First-principles data

When TaCrP [Pnma] is calculated with r2SCAN+SOC, the μ_orb of Cr (spins ∥ b) is 0.038 μ_B and the Cr orbital moment for magnetization along the a axis is 0.035 μ_B. We ran DFT-r2SCAN on CCo2InNi [P4/mmm] (remark: With all its spins parallel, the crystal lies 31 meV per spin above this order in r2SCAN, which is far more than in the model. So its spins don't follow the model, and none of these values can be relied on) and found that its paramagnetic Curie–Weiss temperature is 2050 K. When Ag3IrMg6 [P21/m] is calculated with DFT-r2SCAN, the Ir-site Vzz is -2.34 ×10²¹ V/m², the electric field gradient asymmetry η at the iridium nucleus is 0.92, the magnitude of the Ir quadrupole coupling constant is 46.2 MHz and the highest nuclear quadrupole resonance frequency of iridium is 26.2 MHz. We ran DFT-r2SCAN on Ga2Pd5Pt [Pbam] and found that its Pt-site Vzz is -11.8 ×10²¹ V/m² and its electric field gradient asymmetry η at the platinum nucleus is 0.15.